Simulation summary

formula; symmetry; system; theory; remark; result
bare monoclinic HfO2(-111); -; F atom (bonded to B) of intact adsorbed BF3, coverage 0.76 per nm²; PBEsol ΔSCF on r2SCAN+rVV10 geometries; its lab check passed, but had no case like this; F 1s binding energy (referenced to the vacuum level of the adsorbate-free surface, calibrated to one measured line) 691.29 eV
clean monoclinic WO₃(001) surface; -; "band of the W-O stretch of O bonded to Mo and W (mixed with the Mo-O stretch of O bonded to Mo and W; Mo-Cl stretch of Cl bonded to Mo; one mode per cell) at the reacting site after the step MoO2Cl2 → MoO2Cl* + Cl*, 1.1 nm² cell"; rev-vdW-DF2; the product may have lower forms; average length of the bonds undergoing the stretching vibration 1.938 angstrom
rutile GeO2 (P42/mnm) with Cl on 1.04% of the O sites (7.5×10²⁰ cm⁻³); -; periodic array of neutral dopants, at the undoped r2SCAN lattice, no spin-orbit coupling; DFT-r2SCAN; the same calculation in HSE06 missed its lab check; "Burstein–Moss shift ΔE_BM (undoped host, rigid bands, same electron concentration) 1.048 eV; optical mass m_opt of the unperturbed host bands filled to the same electron concentration 0.412 m0; bare plasma frequency ω_p of the pristine host under rigid-band n-type doping to the same carrier density 1.58 eV"
one Hf atom on substrate-free monolayer 1H-MoSe₂ with an isolated O_Se point defect in the top Se sublayer; -; -; r2SCAN+rVV10; "this method missed its lab check; the highest hop lies on one face, not in the crossing"; "ΔE_TS for atom permeation, referenced to the gas-phase atom -2.60 eV; energy of the penetration transition state referenced to bulk Hf 4.09 eV; energy of the penetration transition state referenced to the adatom on the pristine sheet -0.28 eV"
single quintuple layer of Ga₂SeTe₂ in the α-In₂Se₃ type with Se-Ga-Te-Ga-Te atomic sheets from the bottom; -; the polar form is the one with its fourfold metal below, in the reversed form with its fourfold metal above, on the polar form's lattice; r2SCAN+rVV10; "not checked against measurements; the polar form is unstable"; electrostatic potential jump across the slab, top minus bottom vacuum 1.355 V
protolytic elimination of HCl from W(CH₃O)₃Cl₂ + CH₃OH to form W(CH₃O)₄Cl in the gas phase; -; -; PBE0-D3(BJ)//ωB97X-D3(BJ); "the same calculation in ωB97M-V missed its lab check on transition metals' reaction enthalpies; strong spin-orbit coupling is left out"; heat of reaction ΔH at 298 K 22.8 kJ/mol
amorphous Ga-Zn-O with Ga:Zn = 2:1; -; "O atom (bonded to 3 Ga; to 4 Ga without the defect; 2.48 Å from the defect) at an O vacancy holding one H (charge +1; as H on metal; the missing O was bonded to 2 Ga and 1 Zn; nearest metals Ga at 1.6 Å, Zn at 1.9 Å, Ga at 2.1 Å, Zn at 3.4 Å and Zn at 3.7 Å)"; DFT-r2SCAN; "not checked against measurements; a learned potential made the glass; without the cell's charged background, about 0.2 eV higher per unit of positive charge; with the core hole its sign may differ"; "ΔE_B(O 1s, initial state) with respect to the pristine-film O average -0.73 eV; initial-state contribution to the O 1s binding energy shift, referenced to the same atom with no defect present -0.38 eV"
InAlP₂ (P-4m2) doped with zinc to 6.8×10²⁰ cm⁻³ (6.25% of the indium sites); -; ordered alloy, periodic array of neutral dopants, at the undoped r2SCAN lattice, no spin-orbit coupling; HSE06 on r2SCAN geometries; not checked against measurements; scattering potential of the dopant for valence band holes (product of cell volume and r.m.s. matrix element, wave vector change 0.55 Å⁻¹, 0.19 eV from the band edge) 42 eV Å³
amorphous In-Ga-Zn oxide (In:Ga:Zn = 1:3:6); -; "Zn atom (neighbours O at 1.92, 2.09 and 2.15 Å; H at 1.62 Å; nearest metal Ga at 2.85 Å; 1.62 Å from the defect) at an O vacancy holding one H (charge -1; as H on metal; the missing O was bonded to 3 In and 1 Zn; nearest metals In at 2.1 Å, Zn at 2.3 Å, In at 2.4 Å, In at 2.4 Å and In at 3.1 Å)"; DFT-r2SCAN; "such values missed their lab check; a learned potential made the glass; it may ionize in a larger cell; metals trap two of the electrons, and in HSE06 such forms are almost never as stable as charge +1"; "⁶⁷Zn NQCC (C_Q) 43.5 MHz; asymmetry parameter of the nuclear quadrupole interaction 0.72"
AlN(10-10) with one OH on each surface Al atom and one H on each surface N atom; -; Ga atom (bonded to 3 C, and to O of the surface) of intact adsorbed GaMe3, coverage 1.08 per nm²; PBEsol ΔSCF on r2SCAN+rVV10 geometries; "not checked against measurements; the surface is metastable, as it has a lower form"; chemical shift of the Ga 2p3/2 binding energy referenced to Ga bonded to 3 C in trimethylgallium (TMG) vapor -2.21 eV
dissociation of SiH₃Cl* into SiH₂Cl* and H* on the Si-terminated TaSi₂(10-12) surface precovered with 11.8 Si atoms/nm²; -; 1.53 nm² cell; harmonic transition-state theory on r2SCAN+rVV10//rev-vdW-DF2; the same calculation in rev-vdW-DF2 missed its lab check on clean surfaces' barriers; "200 °C forward rate constant, log10(k/s⁻¹) 7.3; 300 °C forward rate constant, log10(k/s⁻¹) 8.1; 400 °C forward rate constant, log10(k/s⁻¹) 8.7; log₁₀(k_−1/s⁻¹), reverse step, per site with θ = 1 for each reacting adsorbate, T = 300 °C -2.8; log₁₀ of the surface reaction probability per collision from the gas phase at 300 °C -3.7"
O vacancy near the o-HfO₂(100)/a-SiO₂ interface; -; 1.8 Å into the orthorhombic HfO2 from interface 1, total charge 0, reaction: the O vacancy + H2 → 2 H on its cations; DFT-HSE06; "one path at one site in one model; an end point may not be fully relaxed; not checked against measurements"; relative energy of the initial state (zero: separated neutral site and H₂ gas molecule) 0.12 eV
bixbyite In₂O₃; Ia-3, no. 206; beryllium atom occupying an indium lattice site (Be_In), charge +1, spin 1, on the In site with 6 O at a mean 2.19 Å, about C1 symmetry, nucleus: In with 6 O at 2.12 to 2.27 Å, 2.23 Å from the atom with the most spin; PBEsol on HSE06 geometries; "a lower, rearranged state exists; the isotropic part lacks core polarization"; "A_iso(¹¹⁵In) -39.0 MHz; anisotropic ¹¹⁵In hyperfine interaction constant b (A∥ = a + 2b) -1.19 MHz"
zinc-blende GeSi; F-43m; interstitial Pt, ordered model, neutral, 1e20 defects/cm³; PBEsol (partly with r2SCAN force constants) + T-matrix and Boltzmann transport; "the same calculation in r2SCAN missed its lab check; may not be converged in the phonon mesh; from a small supercell, whose images affect the defect strongly; the real, disordered material conducts heat much less well; rough, as an atom is too loosely held to be harmonic"; "κ_lat at 300 K with boundary scattering (L = 20 nm) 6.14 W/m-K; κ_lat at 300 K with boundary scattering (L = 100 nm) 10.5 W/m-K; κ_lat at 300 K with boundary scattering (L = 1000 nm) 15.3 W/m-K"
bare TiN (100) substrate; -; "C atom (in C3H7O; bonded to 3 H and C; one of 2 alike) of the adsorbed product of the step Ti(OiPr)4 → Ti(OiPr)3* + OiPr*, coverage 0.86 per nm²"; r2SCAN ΔSCF on r2SCAN+rVV10 geometries; "its lab check passed, but had no case like this; not fully relaxed in its magnetic state; the product may have lower forms; a charge-transfer final state, so the main line may lie higher"; C 1s core-level binding energy relative to E_F (calibrated against one experimental peak) 286.23 eV
amorphous Ga-Zn-O with Ga:Zn = 1:5; -; "Zn atom (bonded to 4 O; 3.46 Å from the defect) at interstitial H (charge -1; as a hydroxyl; nearest metals Ga at 2.4 Å, Zn at 2.6 Å, Zn at 2.7 Å, Zn at 2.8 Å and Zn at 2.8 Å)"; HSE06 on r2SCAN geometries; "such values missed their lab check; a learned potential made the glass; metals trap two of the electrons, and in HSE06 such forms are almost never as stable as charge +1; includes a lasting rearrangement of the glass"; ⁶⁷Zn NQCC (C_Q) -18.6 MHz
short-circuited ZrB₂(0001)/Pca2_1-HfO₂(001)/ZrB₂(0001) heterostructure with each electrode terminated by its B plane; -; 8 cation planes thick, AlB2-type ZrB2 strained to fit the film, abrupt single-domain model, polarization counted from cubic fluorite; RPBE on r2SCAN+rVV10 geometries; the same calculation in HSE06 missed its lab check; hole barrier Φ_h at the interface with positive bound polarization charge 1.40 eV
α-Al₂O₃; -; calcium–calcium complex (Ca_Al–Ca_Al), charge -1, spin 1/2, about C1 symmetry, nucleus: O with 4 Al at 1.85 to 1.97 Å, 4.96 Å from the atom with the most spin; r2SCAN on HSE06 geometries; -; "electric quadrupole interaction constant eQV_zz/h of O-17 2.17 MHz; Voronoi atomic spin population ρ 0.020 electrons"
bilayer of H-MoSeTe (Te-Mo-Se from the bottom) on H-MoSeTe (Se-Mo-Te from the bottom) in AbA BaB stacking; -; sites lettered from the bottom, anions in capitals; rev-vdW-DF2; "not checked against measurements; sensitive to the choice of valence shells"; interlayer distance between facing atomic planes 3.457 angstrom
amorphous In-Ga-Zn oxide (In:Ga:Zn = 2:1:3); -; "O atom (neighbours Ga at 1.87 Å (which has 4 O), Zn at 2.03 Å (4 O), In at 2.06 Å (3 O), Zn at 2.17 Å (4 O); 3.27 Å from the defect) at an O vacancy (charge +2; the missing O was bonded to 2 In and 2 Zn; nearest metals In at 2.4 Å, In at 2.4 Å, Zn at 2.6 Å, Zn at 3.4 Å and Zn at 3.5 Å), 1 eV broadening, energy scale calibrated to ZnO's measured peak"; LAK with a full core hole on r2SCAN geometries; "not checked against measurements; a learned potential made the glass"; "maximum cross-section σ_max of the 1st of 4 O K-edge absorption peaks 0.36 Mb; oxygen K-edge photoabsorption cross section at peak 2 of 4 0.74 Mb; O K-edge NEXAFS cross section at the 3rd of 4 maxima 0.96 Mb; cross section at the 4th of 4 maxima in the O K-edge XANES 0.70 Mb"
zinc-blende GaAs; F-43m; Cu on Ga's site next to O on As's site, charge -1, C3v symmetry, local vibrational mode: the only one, 2-fold degenerate; DFT-r2SCAN; -; "harmonic vibrational frequency 401 cm⁻¹; harmonic frequency calculated in the 64-atom host supercell with one k-point 407 cm⁻¹; harmonic vibrational frequency with ¹⁸O substituted for ¹⁶O at the defect O atom 380 cm⁻¹"
aqueous cleavage of the Si-O bond of Si(CH3)2-O in the ring Si(CH3)2O(SiH2O) (a cluster model of a low-k organosilicate) by water; -; 3 further explicit waters, in pure water, associative path; ωB97M-V/SMD//B3LYP-D4; this method missed its lab check; "gas-phase ΔE_el part of the activation Gibbs energy at 25 °C 38.8 kJ/mol; implicit solvation contribution to the free energy barrier at 25 °C -38.4 kJ/mol; zero-point component ΔE_ZPE of the Gibbs activation energy at 25 °C 8.0 kJ/mol; thermal enthalpy contribution to ΔG‡ at 25 °C -1.0 kJ/mol; −TΔS contribution to ΔG‡ at 25 °C 45.4 kJ/mol"
Ga on Hf's site near the interface of amorphous HfO2 on amorphous InGaZn4O7; -; 0.4 Å into the amorphous HfO2 from interface 2, at a site bonded to 7 O; DFT-r2SCAN; "one site in one model; involves a charge at which the stack's own anions bond to each other; the same calculation in HSE06 missed its lab check"; U_eff = E(q+1) + E(q−1) − 2E(q) at q = 0 -0.47 eV
diamond (C); -; beryllium–magnesium complex (Be_C–Mg_C), charge -1, spin 1/2, about Cs symmetry, nucleus: Be with 6 C at 1.62 to 1.92 Å and 1 Mg at 1.91 Å, part of the defect, 3.43 Å from the atom with the most spin; DFT-HSE06; -; "smallest-magnitude principal ⁹Be hyperfine value 0.29 MHz; ⁹Be hyperfine tensor principal value intermediate in absolute size 0.65 MHz; ⁹Be hyperfine tensor principal value of greatest absolute size 0.98 MHz"
bare (010) face of beta-Ga₂O₃; -; "C atom (in C4H10Ga; bonded to 3 H and C; 3.0 Å above the adsorbate-free surface's top heavy atom) of reacted GaEt3 (split into C4H10Ga (on O) and C2H5 (on Ga)), coverage 0.73 per nm²"; HSE06 ΔSCF on r2SCAN+rVV10 geometries; "not checked against measurements; the surface is metastable, as it has a lower form; other products may be lower"; C 1s XPS chemical shift vs. C bonded to 3 H and one C in gaseous TEGa 0.41 eV
a-In–Ga–Zn–O with cation ratio In:Ga:Zn = 3:1:1; -; "O atom (bonded to 3 In and 1 Ga; to 2 In and 1 Ga without the defect; 2.93 Å from the defect) at an O vacancy holding one H (charge +1; as H on metal; the missing O was bonded to 2 In, 1 Ga and 1 Zn; nearest metals Ga at 1.7 Å, In at 2.2 Å, In at 2.3 Å, Zn at 2.7 Å and Ga at 3.2 Å)"; HSE06 on r2SCAN geometries; "such values missed their lab check; a learned potential made the glass; includes a lasting rearrangement of the glass"; ¹⁷O quadrupole coupling constant (C_Q) 3.70 MHz
gas-phase dissociative ionization e⁻ + TeH(SMe) → TeH + SMe⁺ (rearranged) + 2 e⁻; -; -; PBE0-D3(BJ)//ωB97X-D3(BJ); not checked against measurements; thermochemical onset at 0 K 10.09 eV
Si(100)-(2×1), with one Cl on each dimer atom, after 6.8 exchanges per nm² of Cl for F; -; one impact of a neutral 25 eV Ar atom, incident along the normal, aimed at a point 0.1 Å from the highest Si atom, on a line that passes 0.59 Å from F 1.5 Å above the top and 0.10 Å from Si at the top, slab at 0 K, depths below the host's highest atom, negative above it; r2SCAN molecular dynamics; one trajectory, not a mean; "E_kin of the projectile at 1.2 fs 25.01 eV; E_kin of the projectile at 7.1 fs 24.86 eV; E_kin of the projectile at 13 fs 23.14 eV; E_kin of the projectile at 20.4 fs 12.52 eV; E_kin of the projectile at 30.5 fs 6.29 eV; E_kin of the projectile at 43.4 fs 4.02 eV"
low quartz SiO₂(10-10) with 7.6 vicinal silanols per square nanometre; -; "etch step (*O)2Si(OH)2 + H2O(g) + H2O(g) → (*O)Si(OH)3 + *OH + H2O(g) (H2O breaking the Si-O back bond, with a second H2O as the proton's relay; once the site has reacted with 1 H2O), 1.31 nm² cell"; transition-state theory on r2SCAN+rVV10; "this method missed its lab check on barriers; a higher saddle may lie on the way"; "log₁₀[k(25 °C)/s⁻¹] for reaction from the adsorbed complex -14.9; log₁₀[k(250 °C)/s⁻¹] for reaction from the adsorbed complex -3.8; log₁₀[k(600 °C)/s⁻¹] for reaction from the adsorbed complex 2.0"
H interstitial in 3:1:2 (In:Al:Zn) amorphous In-Al-Zn oxide; -; 154-atom sample no. 1; HSE06 (relaxed in HSE06); "a learned potential made the glass; the activation energy is too high, to judge by measurements on In-Ga-Zn oxides"; long-range migration barrier from the lowest-energy site, charge state +1 1.31 eV
H₂* dissociation to 2 H* on CoAl(110) (Al/Co termination, 7.7 CH₃/nm² precoverage); -; 0.91 nm² cell; optB88-vdW//rev-vdW-DF2; "not checked against measurements; it may split as it lands"; ΔE of reaction with adsorbates at infinite separation -0.75 eV
rutile GeO₂; -; chromium atom occupying a germanium lattice site (Cr_Ge), in its lowest form at each charge; DFT-r2SCAN; "the supercell may bias an open shell's anisotropy; not checked against measurements"; "lowest eigenvalue of the elastic dipole tensor in charge state -1, with the Fermi level at the VBM (positive for lattice expansion) 2.2 eV; middle eigenvalue of the elastic dipole tensor, charge state -1, E_F at the valence band maximum (positive for lattice expansion) 6.8 eV; largest principal value of the elastic dipole tensor in charge state -1 with the Fermi level at the VBM (positive for lattice expansion) 7.1 eV"